Calculated properties

RPBE//r2SCAN+rVV10 gives the reaction O-InEt2* + O3 → O-InEt(OOOEt)* (oxidant's insertion; following O-H* + InEt3 → O-InEt2* + C2H6; the grafted In is bonded to one O and one OH of the surface) on α-cristobalite SiO<sub>2</sub>(101) with single silanols (one OH per surface Si) at 4.9 per nm² (1.63 nm² slab cell) (remark: not checked against measurements; an electron probably moves on adsorption; the surface has already gained unpaired spins) an adsorption energy before reaction, E(adsorbed) − E(separated) of -0.41 eV.